DFT results

With DFT (PBEsol), we obtain for Li2CuVS4 in P-42m (remark: doubtful: the cell and its end members may not have kept one structure) a ΔE_mix vs. P4̄3m Cu₃VS₄ and P4̄3m Li₃VS₄ of -4.568 meV per atom.